Computed values

yttrium aluminum garnet (Y₃Al₅O₁₂), Sr_{Y} defect by DD-RSH-CAM (remark: a charge may not be stable; this method missed its lab check on levels) -> PL FWHM (300 K, electron capture, initial charge 0) 0.80 eV
luzonite Ga3AlAs4 (P-43m), Sb on Ga's site, an ordered alloy by DD-RSH-CAM -> PL FWHM (300 K, electron capture, initial charge +2) 0.25 eV